Crystal & Symmetry & System & Functional & Remark & Result \\
\hline
α-cristobalite SiO2(101) with 4.9 single silanols per nm² & - & Ni atom (in CHNiO2; bonded to 2 O and C, and to 2 O of the surface) of the adsorbed product of the step O-Ni(C5H5)* + HCOOH → O-Ni(O2CH)* + CpH (earlier: NiCp2 binds at O-H and loses Cp as CpH), coverage 0.61 per nm² & HSE06 ΔSCF on r2SCAN+rVV10 geometries & its lab check passed, but had no case like this; its calibration, in a metal, may not carry over; the product may have lower forms; less sure, as electrons probably drifted into a level that the hole pulls down; about the mean of a spin-split line; functionals disagree widely; less sure for a transition metal in a compound & E_B(Ni 2p3/2) (adsorbate-free surface E_vac = 0, calibrated to one experimental line) 862.97 eV \\
β-Si3N4(0001) surface with 6.0 OH and 6.0 NH groups per nm² & - & N atom (in C11H24HfN3; bonded to 2 C and Hf; N-C 1.45 Å, N-Hf 2.03 Å) of reacted HfCp(NMe2)3 (turned into C11H24HfN3 (with H from the slab, on O)), coverage 0.67 per nm² & r2SCAN+rVV10 & the surface is metastable, as it has a lower form; other products may be lower & vertical offset Δz from the highest non-H atom of the pre-adsorption surface 1.9 Å \\
amorphous indium-gallium oxide (1:2 In:Ga) & - & In atom (with a share of the trapped electrons; neighbours O at 2.11, 2.23, 2.27 and 2.30 Å; nearest metal In at 2.82 Å; 4.13 Å from the defect) at interstitial H (charge -1; as a hydroxyl; nearest metals Ga at 2.5 Å, Ga at 2.6 Å, In at 2.7 Å, In at 3.2 Å and Ga at 3.2 Å) & LAK on r2SCAN geometries & such values missed their lab check, which had only other elements; a learned potential made the glass; metals trap two of the electrons, and in HSE06 such forms are almost never as stable as charge +1 & ¹¹⁵In quadrupolar coupling constant C_Q -350 MHz; electric field gradient asymmetry parameter 0.51 \\
reaction Ir(EtCp)(cod)* + O* → Ir(cyclo[CCH2CH2CHCHCH2CH2CH])(EtCp)* + OH* on Ir(211) precovered with 7.7 O per nm² & - & 1.82 nm² cell, cod: 1,5-cyclooctadiene & optB88-vdW//rev-vdW-DF2 & the same calculation in rev-vdW-DF2 missed its lab check on clean surfaces' barriers & E_a relative to separately adsorbed reactants 1.56 eV \\
4H-SiC & P63mc & interstitial Pt, 4H polytype, charge 0, atom: C with 3 Si at 1.78 to 1.90 Å and 1 Pt at 2.00 Å, 2.0 Å from the defect & DFT-r2SCAN & - & ground-state q_Bader(C) -2.24 e; Bader charge difference Δq of C (defective minus pristine crystal) 0.49 e \\
m-zirconium oxide & - & Sr_Zr-Si_Zr associate, charge -2 & DFT-r2SCAN & such values missed their lab check & initial-state ΔBE(O 1s) vs. defect-free crystal (single atom at r = 3.1 Å from defect center) -0.87 eV; initial-state ΔBE(O 1s) vs. defect-free crystal (single atom at r = 3.2 Å from defect center) -0.71 eV; initial-state ΔBE(O 1s) vs. defect-free crystal (single atom at r = 3.4 Å from defect center) -0.74 eV; initial-state ΔBE(O 1s) vs. defect-free crystal (single atom at r = 3.5 Å from defect center) 0.30 eV; initial-state ΔBE(O 1s) vs. defect-free crystal (single atom at r = 4.0 Å from defect center) -0.62 eV; initial-state ΔBE(O 1s) vs. defect-free crystal (single atom at r = 4.1 Å from defect center) -0.81 eV \\
aqueous oxidation of the Si-H bond of Si(SiH3)(OH)2-H (a cluster model of silicon) by H2O2 with HCl & - & 3 further explicit waters, etchant at 1 mol/L, its parts already together, multistep oxidation & ωB97M-V/SMD//B3LYP-D4 & this method missed its lab check; the change with temperature is unreliable & overall free-energy barrier ΔG‡ (80 °C, largest climb from the reactants or any earlier minimum) 118.3 kJ/mol; lg(k/s⁻¹) per bond from Eyring theory at 80 °C and c(preassociated etchant) = 1 mol/L -4.6 \\
bare hexagonal La2O3(0001) & - & ordered monolayer of the amine C10H6F17N (R-NH2 → RNH2*, R = 1H,1H,2H,2H-perfluorodecyl), 2.99 molecules per nm², 2 per cell & BEEF-vdW on rev-vdW-DF2 geometries & not checked against measurements & grafting energy per molecule from the vapour onto the ungrafted surface (favourable when negative) -1.41 eV \\
OH-covered monoclinic HfO2(-111) (2.3 terminal OH nm⁻², 2.3 bridging OH nm⁻²) & - & band of the torsion of OH bonded to Hf (mixed with the Hf-O stretch of OH bonded to Hf; one mode per cell) at the reacting site before the step O-H* + GaEt3 → O-GaEt2* + C2H6, 1.3 nm² cell & DFT-PBEsol & not checked against measurements; rough, from few k-points & IR intensity per cell summed over both in-plane directions 45 km/mol \\
α-AlF3(11-20) & - & reaction Al* + 3 F* + 2 HI(g) → Al vacancy + AlFI2(g) + 2 HF(g) at a top Al atom (originally bonded to 5 F), 1.39 nm² cell & ωB97M-V//r2SCAN+rVV10 & r2SCAN+rVV10 missed its lab check on which materials etch & overall reaction energy per removed atom 4.71 eV \\
a shorted capacitor of wurtzite ZnO (0001) between Ag(111) electrodes & - & 8 cation planes thick, fcc Ag strained to fit the film, abrupt single-domain model & HSE06 band edges on the r2SCAN+rVV10 line-up & this method missed its lab check; sensitive to the k-mesh; a band edge is near the Fermi level in r2SCAN+rVV10, so carriers may spill into the film & Φ_n (P pointing away from the interface) 0.43 eV; electron barrier Φ_e at the interface with positive bound polarization charge 0.09 eV; p-type SBH (polarization away from the interface) 2.12 eV; hole barrier height for polarization directed toward the interface 2.47 eV \\
amorphous oxide with a metal composition of In:Ga:Zn = 1:3:6 & - & O atom (bonded to 1 Ga and 3 Zn; 2.96 Å from the defect) at interstitial H (charge -1; as H on metal; nearest metals Zn at 1.6 Å, Zn at 1.7 Å, Zn at 2.8 Å, Zn at 2.8 Å and Ga at 2.9 Å) & DFT-r2SCAN & not checked against measurements; a learned potential made the glass; usually not the lowest form at this charge; includes a lasting rearrangement of the glass; without the cell's charged background, about 0.2 eV higher per unit of positive charge; with the core hole its sign may differ & O 1s XPS binding energy shift (initial-state approximation) referenced to the mean of all O sites in the defect-free film 0.46 eV; initial-state oxygen 1s core-electron binding energy minus that of the same atom without the defect -0.28 eV \\
gaseous ZnClI & - & name: chloroiodozinc & binary-encounter-Bethe (BEB) theory on Hartree-Fock orbitals with an ωB97M-V threshold & this method missed its lab check & peak total electron-impact ionisation cross-section 10.8 Å² \\
Ge(100)-(2×1), with one H on each dimer atom, after adsorbing 12.5 O per nm² & - & reaction O(g) → O(surface), 1.28 nm² cell & r2SCAN+rVV10 & this method missed its lab check on metals; a rebuilt layer, which a real surface needn't reach & average reaction energy from zero to this coverage -5.57 eV \\
neutral Sc–O bond hydrolysis in ScF2(H2O)–OSc(OH)2(H2O) (Sc2O3 cluster model) in water & - & 3 further explicit waters, in pure water, hydrolysis & ωB97M-V/C-PCM//B3LYP-D4 & this method missed its lab check; the change with temperature is unreliable; the metal has fewer neighbors than in many solids, so may react far more easily than its film; the metal may hold too few waters; ωB97M-V's barriers on metals are below measured ones; forms with a further bridge, which can be much lower, were left out & log10 of the pseudo-first-order Eyring rate constant per bond in s⁻¹ at 80 °C in pure water 5.1; log10 of the pseudo-first-order Eyring rate constant per bond in s⁻¹ at 160 °C in pure water 6.3 \\
amorphous indium-zinc oxide (5:1 In:Zn) & - & O atom (of a hydroxyl; neighbours In at 2.17 Å (which has 5 O), In at 2.30 Å (5 O), In at 2.36 Å (5 O); H at 0.970 Å; 0.97 Å from the defect) at two interstitial H from a split H2 (charge 0; as one H on metal and a hydroxyl; the metals nearest to either H are In at 1.8 Å, Zn at 2.3 Å, Zn at 2.4 Å, In at 2.8 Å and In at 2.8 Å) & LAK ΔSCF on r2SCAN geometries & a learned potential made the glass & O 1s XPS binding energy shift vs. the mean over O atoms in the defect-free film 2.47 eV \\
the aqueous oxidation of the Ge-Si bond of GeH(SiH3)(OH)-SiH3 (a cluster model of SiGe) by peracetic acid with HF & - & 3 further explicit waters, etchant at 1 mol/L, its parts already together, multistep oxidation & ωB97M-V/C-PCM//B3LYP-D4 & this method missed its lab check & G(reactant complex) − G(separated reactants) at 25 °C 26.7 kJ/mol; G_rel of the 1st TS (Si–O formation with 3-fold H transfer, 25 °C, separated reactants as reference) 73.8 kJ/mol; free energy ΔG_int at 25 °C of the reaction intermediate prior to bond scission relative to the free reactants 66.9 kJ/mol; Gibbs energy of the second transition state relative to the separated reactants (Ge-O forms, Ge-Si breaks, O-O breaks and 3 H transfers, 25 °C) 83.5 kJ/mol; G(product complex) − G(separated reactants) at 25 °C -435.1 kJ/mol \\
amorphous Ga-Zn oxide (Ga:Zn = 1:2) & - & Zn atom (bonded to 4 O; to 5 O without the defect; 2.87 Å from the defect) at interstitial H (charge -1; as H on metal; nearest metals Zn at 1.6 Å, Zn at 1.7 Å, Zn at 2.9 Å, Zn at 3.1 Å and Ga at 3.2 Å) & DFT-r2SCAN & not checked against measurements; a learned potential made the glass; usually not the lowest form at this charge; without the cell's charged background, about 0.2 eV higher per unit of positive charge; with the core hole its sign may differ & Zn 1s XPS binding energy shift (initial-state approximation) referenced to the mean of all Zn sites in the defect-free film -0.49 eV; initial-state zinc 1s core-electron binding energy minus that of the same atom without the defect -0.25 eV \\
rhenium-doped 2H-MoTe2 (P63/mmc) at a doping level of 4.1×10²⁰ atoms/cm³ (3.12% Mo-site substitution) & - & bulk layered crystal, periodic array of neutral dopants, at the undoped r2SCAN+rVV10 lattice, site symmetry mm2, no spin-orbit coupling & r2SCAN on r2SCAN+rVV10 geometries & not checked against measurements; another form is close in energy, and other methods may prefer it & shift of the valence band maximum on doping, referenced to the host atomic cores -0.014 eV; VBM spectral weight 96 %; proportion of the VBM wavefunction residing on Re 2.3 %; minority-minus-majority spin splitting of the valence band maximum (VBM) 0.031 eV; conduction-band shift ΔE_c relative to the undoped crystal, aligned at the host cores -0.013 eV; remaining spectral weight at the bottom of the conduction band 89 % \\
amorphous oxide with a metal composition of In:Ga:Zn = 1:1:2 & - & O atom (neighbours Zn at 1.88 Å (which has 3 O), Zn at 1.88 Å (3 O), Zn at 1.99 Å (3 O), In at 2.28 Å (5 O); 2.93 Å from the defect) at an O vacancy holding one H (charge +1; as H on metal; the missing O was bonded to 1 Ga and 2 Zn; nearest metals Ga at 1.9 Å, Zn at 1.9 Å, Zn at 2.5 Å, Ga at 3.3 Å and Zn at 3.4 Å) & LAK on r2SCAN geometries & such values missed their lab check; a learned potential made the glass & ¹⁷O quadrupolar coupling constant C_Q -1.88 MHz; electric field gradient asymmetry parameter 0.47 \\
Cl on the O sublattice in amorphous HfO2/amorphous SiO2 between TiN(001) electrodes with 1.7 excess O per square nanometre & - & 11.3 Å from the electrode's outer plane at interface 1 (with the amorphous HfO2) and 0.9 Å from the boundary between the oxides, in the amorphous HfO2, at a site bonded to 3 Hf, 8.6×10¹³ per cm² & DFT-HSE06 & one site in one model; another charge is nearly as low & stable charge state for E_F at the electrode Fermi level 0.00 e; defect-to-electrode electron transfer (Bader charge analysis) -0.03; closest-neighbor bond length of the Cl atom, to Hf 2.600 Å; Bader effective charge of the Cl atom (negative = electrons gained) -0.74 e \\
As vacancy near the interface of pseudomorphic In0.5Al0.5As on In0.5Ga0.5As(001) & - & 2.2 Å into the In0.5Al0.5As from interface 1, at a site bonded to 2 Al + 2 In & DFT-HSE06 & one site in one model; shallow levels aren't counted & charge state stable throughout the band gap of In0.5Ga0.5As 1 e \\
the gas-phase oxidative addition Rh(CH2CHCH2)(CO)2 + SiH4 → RhH(CH2CHCH2)(SiH3)(CO)2 & - & - & transition-state theory with Eckart tunneling on PW6B95-D3(BJ)//ωB97X-D3(BJ) & the same calculation in ωB97M-V missed its lab check on rates; a lower saddle may exist; part of the path wasn't followed, so the barrier may be higher; may be far slower at low pressure & log10 k_HPL at 100 °C (k in cm³/molecule/s) -16.3; log10 k_HPL at 200 °C (k in cm³/molecule/s) -15.7; log10 k_HPL at 300 °C (k in cm³/molecule/s) -15.3; log10 k_HPL at 400 °C (k in cm³/molecule/s) -15.0 \\
an O vacancy with added 2 H near the interface of SiO2 on Si(001) (model 3) & - & 1.8 Å into the amorphous SiO2 from interface 1 & TASK & one site in one model; shallow levels aren't counted; its depth differs with its charge & q for all E_F within the Si band gap 0.00 e \\
initial complex formed between Hf(OH)2I2 and H2O in the gas phase before protolytic cleavage to Hf(OH)3I and HI & - & singlet & r2SCAN-D4//ωB97X-D3(BJ) & not checked against measurements & H(298 K) − ΣH(free reactants, 298 K) -66.1 kJ/mol \\
HCl attack on a ScF2(H2O)-NHSc(OH)2(H2O) cluster representing ScN with Sc–N bond rupture in aqueous medium & - & 3 further explicit waters, etchant at 1 mol/L, its parts already together, a path on which the metal first binds the new group & PBE0-D3(BJ)/SMD//B3LYP-D4 & this method missed its lab check; the metal has fewer neighbors than in many solids, so may react far more easily than its film; the metal may hold too few waters; ωB97M-V's barriers on metals are below measured ones; forms with a further bridge, which can be much lower, were left out & overall free-energy barrier ΔG‡ (25 °C, largest climb from the reactants or any earlier minimum) 50.1 kJ/mol; lg(k/s⁻¹) per bond from Eyring theory at 25 °C and c(preassociated etchant) = 1 mol/L 4.0 \\
amorphous-phase InGaZnO4 & - & Zn atom (neighbours O at 1.94, 2.01 and 2.04 Å; H at 1.68 Å; nearest metal In at 2.94 Å; 1.68 Å from the defect) at an O vacancy holding one H (charge -1; as H on metal; the missing O was bonded to 3 In and 1 Zn; nearest metals In at 1.7 Å, Zn at 1.7 Å, In at 2.1 Å, In at 2.5 Å and Ga at 3.6 Å) & r2SCAN ΔSCF & not checked against measurements; a learned potential made the glass; it may ionize in a larger cell; metals trap two of the electrons, and in HSE06 such forms are almost never as stable as charge +1; without the cell's charged background, about 0.2 eV higher per unit of positive charge & Zn 2p XPS binding energy shift vs. the mean over Zn atoms in the defect-free film -0.17 eV \\
substitutional H atom in the top layer of Ti(0001) & - & H sits at the side of the vacancy, whose formation is included & rev-vdW-DF2 & this method missed its lab check on pure metals; magnetic, but relaxed without spin; metastable, as the impurity lies lower away from the site & H-for-Ti substitution energy vs. ½ H2(g) and bulk Ti 0.03 eV; E_seg (vs. equivalent site 4.5 Å deep, negative when this site is preferred) -1.28 eV \\
amorphous indium-gallium oxide (2:1 In:Ga) & - & In atom (bonded to 5 O; 3.71 Å from the defect) at interstitial H (charge -1; as H on metal; nearest metals In at 1.9 Å, In at 1.9 Å, Ga at 2.3 Å, In at 3.2 Å and Ga at 3.3 Å) & DFT-r2SCAN & such values missed their lab check, which had only other elements; a learned potential made the glass; usually not the lowest form at this charge & ¹¹⁵In quadrupolar coupling constant C_Q -150 MHz; electric field gradient asymmetry parameter 0.36 \\
TiC & Fm-3m & Sn on C's site & DFT-r2SCAN & not checked against measurements & defect formation energy of dissolved Sn, carbon chemical potential from diamond, Sn from its bulk 6.87 eV \\
GaF3(01-12) at its fivefold site & - & reaction Ga(NMe3)* + NMe3(g) → Ga(NMe3)2* at a top Ga atom (originally bonded to 5 F), 2.01 nm² cell & RPBE//r2SCAN+rVV10 & not checked against measurements; a state may be metastable & reaction energy for uptake of the ligand 0.74 eV \\
hafnon (hafnium orthosilicate) & - & As diffusing interstitially, path: the lowest for long-range travel, charge +3 & DFT-PBEsol & not checked against measurements & E_m 1.22 eV \\